Simulation summary

HSE06 predicts that the Mg–vacancy pair (MgC–VC) in diamond (carbon) (charge -1, spin 3/2, about C2h symmetry, nucleus: C with 4 C at 1.50 to 1.55 Å, 1.5 Å from the atom with the most spin, mean of 4 alike) (remark: the ground state is unsure) has a smallest-magnitude principal component of the carbon-13 HFC tensor of -3.25 MHz, a middle principal component of the carbon-13 HFC tensor (ordered by magnitude) of -4.79 MHz, a principal ¹³C hyperfine coupling constant of largest magnitude of -5.37 MHz and a core-polarization contribution to the ¹³C isotropic hyperfine coupling constant of 0.05 MHz.
r2SCAN+rVV10 gives the band of the O-H stretch of weakly hydrogen-bonded OH bonded to Si (the higher in wavenumber of 2 such; 2 modes per cell) at the reacting site before the step O-H* + Ru(EtCp)(dmpd) → O-Ru(EtCp)* + Hdmpd (dmpd = 2,4-dimethylpentadienyl) on Q³ α-cristobalite SiO₂(101) surface (4.9 SiOH nm⁻²) (simulation cell of 1.6 nm²) (remark: not checked against measurements) an infrared intensity per cell for polarization perpendicular to the surface of 8.9 km/mol.
rev-vdW-DF2 gives the reaction TiF4(g) + 1/2 H2(g) + NH3(g) → TiN(s) + 4 HF(g) (remark: this method missed its lab check, putting depositions too far uphill) an electronic energy change of the reaction, ΔE of 2.73 eV, a Δ_rG at 200 °C, p_i = 1 bar for every gas of 1.85 eV, a Δ_rG at 300 °C, p_i = 1 bar for every gas of 1.68 eV and a Δ_rG at 400 °C, p_i = 1 bar for every gas of 1.50 eV.
RPBE-D3(0) on r2SCAN+rVV10 geometries gives one Ne atom on free-standing monolayer 1H-MoS2 with a vacancy of one Mo and three of its S neighbours (cut from the upper face) (remark: r2SCAN+rVV10 missed its lab check on the few such cases measured; the defect has reconstructed, with an atom moved to another site; partly strain, at r2SCAN+rVV10's lattice constant) a potential energy at the permeation saddle point relative to infinite gas–sheet separation of 2.92 eV and a penetration barrier from the upper-side physisorption minimum of 2.97 eV.
ωB97M-V/SMD//B3LYP-D4 gives H₃O⁺-assisted hydrolysis of WO₂(OH)–OWO₂OH (a cluster mimicking WO₃) at the W–O bond in water (microsolvated by 2 additional H2O, c(etchant) = 1 mol/L, bond hydrolysis) (remark: this method missed its lab check; rough, as its top isn't a saddle; the metal has fewer neighbors than in many solids, so may react far more easily than its film; the metal may hold too few waters; ωB97M-V's barriers on metals are below measured ones; forms with a further bridge, which can be much lower, were left out) a ΔG‡(25 °C, largest rise from reactants or any earlier minimum) of 27.0 kJ mol⁻¹ and a log10 of the Eyring rate constant per bond (s⁻¹) at 25 °C and 1 M etchant of 8.1.
r2SCAN on HSE06 geometries predicts that a defect pair of Ti substituting for Ga and a native O interstitial (Ti_Ga–Oᵢ) in monoclinic gallia (charge 0, spin 1/2, on the Ga site with 6 O at a mean 2.00 Å, about C1 symmetry, nucleus: Ga with 6 O at 1.88 to 2.14 Å, 3.35 Å from the atom with the most spin) (remark: this charge is never the stable one; the isotropic part lacks core polarization; in a test radical the isotropic part was over 25% off the all-electron value) has an isotropic hf interaction constant a of ⁶⁹Ga of -33.5 MHz and an anisotropic part (A∥ − a_iso)/2 of the ⁶⁹Ga hyperfine interaction of 1.25 MHz.
r2SCAN+rVV10 gives the etch step Br2(g) → Br (on 1 Hf and 1 O) + Br (on 1 Hf) (Br2 breaking its Br-Br bond) on bare amorphous HfO2 (1.19 nm² cell) (remark: one patch of a glass that a learned potential made) a r‡(Br-Br), bond cleaved in the reaction of 3.21 Å and a lower bound on the imaginary frequency of the transition state of 66 cm^-1.
HSE06 gives a silicon dangling bond back-bonded to three carbon atoms near the interface of SiO₂ on the polar basal faces of 4H-SiC (model #3) (0.6 Å into the 4H-SiC from interface 1, the Si face, (0001), of 4H-SiC against SiO2, total charge 0, reaction: Si• + HF → Si-F + H) (remark: one path at one site in one model; the released atom ends up bonded, not free; not checked against measurements) a ΔE_IS vs. DB⁰ + HF(g) of -0.11 eV, a saddle-point energy relative to the neutral dangling bond and HF at infinite separation of 1.08 eV and a relative energy of the final state (zero: separated neutral dangling bond and HF gas molecule) of -2.68 eV.
binary-encounter-Bethe (BEB) theory on G0W0 levels//ωB97X-D3(BJ) predicts that gaseous TaOBr (name: bromooxotantalum) (remark: not checked against measurements; a ground state's spin is unsure) has a 10 eV total electron ionisation (EI) cross-section of 0.369 Å², a 12 eV total electron ionisation (EI) cross-section of 0.993 Å², a 15 eV total electron ionisation (EI) cross-section of 2.88 Å², a 20 eV total electron ionisation (EI) cross-section of 5.56 Å², a 30 eV total electron ionisation (EI) cross-section of 8.66 Å² and a 50 eV total electron ionisation (EI) cross-section of 10.8 Å².
PBE0-D3(BJ)//ωB97X-D3(BJ) gives the gas-phase dissociative electron attachment e⁻ + Sc(NH2)(OiPr)2 → Sc(NH2)(OiPr) + OiPr⁻ (remark: not checked against measurements) an E_th (thermochemical, 0 K) of 3.25 eV.
LAK with a full core hole on r2SCAN geometries predicts that an O atom (neighbours Ga at 1.83 Å (which has 4 O), Zn at 2.00 Å (4 O), Zn at 2.01 Å (4 O), Zn at 2.30 Å (5 O)) in a-GaZnO (Ga:Zn = 1:5) (pristine, quenched model 1, 1 eV broadening, energies calibrated against the measured ZnO peak) (remark: not checked against measurements; a learned potential made the glass) has a X-ray absorption cross-section σ at O K-edge peak 1 of 2 of 1.06 Mb and an absolute height of the 2nd of 2 peaks in the oxygen K-edge absorption spectrum of 0.75 Mb.
r2SCAN+rVV10//rev-vdW-DF2 predicts that the surface reaction CNH₂_ads → CNH_ads + H_ads on tetragonal MoSi₂(110) terminated by both Mo and Si atoms (remark: not checked against measurements) has a ΔE_rxn (species adsorbed separately) of 0.74 eV.
DD-PBE0 on HSE06 geometries gives a defect pair of B substituting for Al and a native N interstitial (B_Al–Nᵢ) in wurtzite aluminium nitride (P6₃mc) (charge 0, spin 1/2, about Cs symmetry, nucleus: Al with 5 N at 1.86 to 2.28 Å, 2.28 Å from the atom with the most spin, mean of 2 alike) (remark: the isotropic part lacks core polarization) a ²⁷Al Fermi contact coupling A_iso of 21.3 MHz and a ²⁷Al anisotropic hyperfine constant b (A∥ = a + 2b) of 2.89 MHz.
rev-vdW-DF2 gives the band of the bend of GeH bonded to three Si (2 modes per cell) at the reacting site before the step Cl* + H* → HCl(g) (at two top atoms that face each other across a trough (Ge-Cl and Ge-H)) on Si(110) with adsorbed H covering the rest of the surface (simulation cell of 1.3 nm²) a mean harmonic wavenumber weighted by IR intensity of 558 cm^-1.
r2SCAN+rVV10 gives one Kr atom in amorphous phase of ZrSiO₄ (remark: not checked against measurements; a learned potential made the glass) a median lowest-site insertion energy E_ins (5 cells, free-gas reference, negative = bound) of 0.51 eV and a ZPE-corrected solution energy at the most stable site (relative to the free gas, negative if bound, median of 5 cells) of 0.52 eV.
r2SCAN gives an Ag interstitial (Agᵢ) in Cu₂O (dicopper oxide) (Pn-3m) (remark: this charge state isn't settled) a Q_Bader(Ag), q = 0 of 0.04 e.
LAK on r2SCAN geometries predicts that a Zn atom (bonded to 4 O; 3.24 Å from the defect) at interstitial H (charge +1; as a hydroxyl; nearest metals Zn at 2.4 Å, In at 2.5 Å, Zn at 2.7 Å, In at 2.8 Å and Ga at 2.8 Å) in amorphous indium gallium zinc oxide with an atomic ratio of In:Ga:Zn = 3:1:2 (remark: such values missed their lab check; a learned potential made the glass) has a ⁶⁷Zn quadrupole coupling constant (C_Q) of -25.0 MHz.
r2SCAN on HSE06 geometries predicts that a defect pair of Hf substituting for Al and a H interstitial (Hf_Al–Hᵢ) in alpha-aluminium oxide (R-3c) (charge +1, spin 1/2, about C1 symmetry, nucleus: O with 3 Al at 1.86 to 1.99 Å, 1 Hf at 2.00 Å and 1 H at 2.10 Å, 2.1 Å from the atom with the most spin, mean of 2 alike) (remark: this charge is never the stable one; in a test radical the isotropic part was over 25% off the all-electron value) has an isotropic ¹⁷O hyperfine constant A_iso of -11.9 MHz and an axial component of the ¹⁷O hyperfine tensor, (A∥ − A_iso)/2 of -7.85 MHz.
DD-r2SCAN predicts that a defect pair of Cu substituting for Zn and a Zn vacancy (CuZn–VZn) in zincite (zinc(II) oxide) (overall spin moment 2 μB when the defect charge is -1, 1 μB when it is -2, metastable arrangement when it is -1) (remark: the carrier changes its orbital on the way; such barriers missed their lab check, and real ones can be far lower) has a classical barrier for electron capture at charge state -1 (configuration-coordinate diagram) of 0.25 eV, a Marcus activation energy for electron capture by the defect in charge state -1 of 0.40 eV and a Marcus activation energy for hole capture by the defect in charge state -2 of 0.19 eV.
r2SCAN with semicore states predicts that an O atom (bonded to 1 Ga and 3 Zn at 1.97 to 2.05 Å) in amorphous In-Ga-Zn oxide (In:Ga:Zn = 1:3:6) (defect-free, quenched sample 7) (remark: such values missed their lab check; a learned potential made the glass) has an electric quadrupole coupling constant C_Q of the O-17 nucleus of -2.18 MHz.
B3LYP-D4/C-PCM with 12 explicit outer waters predicts that aqueous [Cr(NH2OH)2(H2O)4]³⁺ (octahedral, quartet, ligand bound by 2 O on N, protonated at amine N ×2; ligand, in any protonation state: hydroxylamine) has a mean bond length from Cr to the ligand's O on N of 1.956 Å, a Cr–water bond distance (avg.) of 2.017 Å, a number of hydrogen bonds donated to outer-sphere water molecules of 10 and a number of hydrogen bonds accepted from outer-sphere water molecules of 2.
r2SCAN molecular dynamics predicts that one impact of a neutral 25 eV Kr atom on Mo(110) without adsorbates (incidence: normal, impact parameters: 0.87 Å (first-layer Mo) and 0.84 Å (Mo, 2.1 Å deep), slab temperature: 0 K, depth origin: topmost host atom, positive downward) (remark: one trajectory, not a mean) has a potential energy gained by the system at time 1.3 fs of -0.04 eV, a potential energy gained by the system at time 9.8 fs of -0.04 eV, a potential energy gained by the system at time 18.4 fs of 0.11 eV, a potential energy gained by the system at time 27 fs of 1.03 eV, a potential energy gained by the system at time 36.1 fs of 7.05 eV and a potential energy gained by the system at time 43 fs of 12.36 eV.
LDA on r2SCAN+rVV10 geometries gives a polar o-phase (Pca21) Hf₀.₅Zr₀.₅O₂ (001) layer between two grounded Si-terminated CoSi₂ (001) contacts (8 cation planes thick, ordered alloy, fluorite-type CoSi2 strained to fit the film, abrupt single-domain model, polarization counted from cubic fluorite, with 1/2 H added for each outermost cation at its top interface, polarized away from the top interface) (remark: not checked against measurements; the electrode is strained by up to 5.1%) an out-of-plane electric field E_film (negative if opposed to the polarization P) of 1.0 MV/cm.
ωB97M-V//r2SCAN+rVV10 predicts that the reaction Ga(OCH3)* + F* + CH3OH(g) → Ga(OCH3)2* + HF(g) at a top Ga atom (originally bonded to 3 N and 3 F) on GaN(0001) at θ(F) = 0.75 ML with respect to top-layer Ga (cell area 1.40 nm²) (remark: not checked against measurements; the polar slab has an unscreened field) has a ligand-uptake reaction energy of -0.19 eV.
r2SCAN gives an O atom (bonded to 4 In; 3.53 Å from the defect) at interstitial H (charge -1; as a hydroxyl; nearest metals Ga at 2.4 Å, Ga at 2.5 Å, Ga at 2.6 Å, Ga at 2.6 Å and In at 2.8 Å) in a-InGaO (In:Ga = 1:2) (remark: such values missed their lab check; a learned potential made the glass; metals trap two of the electrons, and in HSE06 such forms are almost never as stable as charge +1; includes a lasting rearrangement of the glass) an electric quadrupole coupling constant C_Q of the O-17 nucleus of 3.35 MHz and a η_Q of 0.54.
r2SCAN gives Tc on Ga's site in zinc-blende GaAs (F-43m) (in its lowest form at each charge) a triply degenerate eigenvalue of the elastic dipole tensor (q = +1, E_F = E_v, > 0 for dilatation of the crystal) of 0.4 eV.
a mean-field microkinetic model on rev-vdW-DF2 (worse than guessing on published processes) gives thermal ALD of CuAl on Al/Cu-terminated η2-CuAl(001) (axes b < c < a) from Cu(hfac)(cod), then Al(CH3)2Cl, then H2 (doses: 10 Pa for 2 s then 100 Pa for 10 s then 100 Pa for 10 s, with 5 s purges, cod: 1,5-cyclooctadiene, hfac: hexafluoroacetylacetonate) (remark: this model missed its lab check; the precursor already loosens a ligand as it lands; the model has no sink for the precursor's carbon, so any that stays limits growth; saturation is unsure, as dense layers rebuild the surface; no growth of CuAl, with solid Al2O3 favoured; that may be false, as this functional puts deposition too far uphill) a net Al gain per ALD cycle at a substrate temperature of 100 °C of 0.00 atoms/nm², a net Cu gain per ALD cycle at a substrate temperature of 100 °C of 0.00 atoms/nm², a net Al gain per ALD cycle at a substrate temperature of 200 °C of 0.00 atoms/nm², a net Cu gain per ALD cycle at a substrate temperature of 200 °C of 0.00 atoms/nm², a net Al gain per ALD cycle at a substrate temperature of 400 °C of 0.00 atoms/nm² and a net Cu gain per ALD cycle at a substrate temperature of 400 °C of 0.00 atoms/nm².
LAK on r2SCAN geometries gives an O atom (bonded to 2 In and 2 Zn; 3.02 Å from the defect) at an O vacancy (charge 0; the missing O was bonded to 1 Ga and 3 Zn; nearest metals Zn at 1.2 Å, Ga at 1.9 Å, Zn at 2.3 Å, Zn at 2.6 Å and Zn at 3.6 Å) in amorphous In-Ga-Zn oxide (In:Ga:Zn = 2:1:2) (remark: such values missed their lab check; a learned potential made the glass) an electric quadrupole coupling constant C_Q of the O-17 nucleus of 3.40 MHz.
r2SCAN+rVV10 gives the reaction Hf-N + H2 → Hf-H + H-N of one molecule with one Hf-N bond in amorphous Hf2Si2O5N2 (at one 2.01 Å bond picked for a low transition state, with the attacked Hf bonded to 3 O and 2 N, and the leaving N to 4 Hf at angles of 96°, 103° and 151° to the bond) (remark: this method missed its lab check on reaction energies; a learned potential made the glass; other bonds change too; the search is unsure in glasses with a metal; the attacked bond doesn't fully break) a reaction free energy ΔG (T = 25 °C, p = 1 bar for each gas) of 0.28 eV, a reaction free energy ΔG (T = 400 °C, p = 1 bar for each gas) of 0.78 eV and a reaction free energy ΔG (T = 900 °C, p = 1 bar for each gas) of 1.47 eV.
LAK on r2SCAN geometries predicts that an O atom (bonded to 2 In, 1 Ga and 1 Zn at 1.94 to 2.16 Å) in amorphous indium gallium zinc oxide with an atomic ratio of In:Ga:Zn = 1:4:1 (no defects, quench #4) (remark: such values missed their lab check; a learned potential made the glass) has an electric quadrupole coupling constant C_Q of the O-17 nucleus of 1.91 MHz.
PBE0-D3(BJ)//ωB97X-D3(BJ) gives gas-phase abstraction from Hf(CH₃O)₄ by CH₃ to form Hf(CH₃O)₃(HCHO) and CH₄ (remark: the same calculation in ωB97M-V missed its lab check on transition metals' reaction enthalpies) an enthalpy change of the reaction at 298 K of -48.3 kJ mol⁻¹.
DD-PBE0 on HSE06 geometries predicts that Pd substituting for Zr (PdZr) in monoclinic zirconium oxide (charge +1, spin 1/2, about C1 symmetry, nucleus: O with 3 Zr at 2.05 to 2.21 Å, 2.76 Å from the atom with the most spin) (remark: a lower, rearranged state exists; the sign means little, as η is near 1) has a C_Q(¹⁷O) of 1.18 MHz.